[RPBE] Pb-doped Σ9 (221)[11̄0] symmetric tilt grain boundary of fcc Al, Γ = 1/0.96 atoms/nm² (remark: the same calculation in r2SCAN missed its lab check): segregation energy from a substitutional site in bulk Al (negative if bound) (most stable site) = -0.67 eV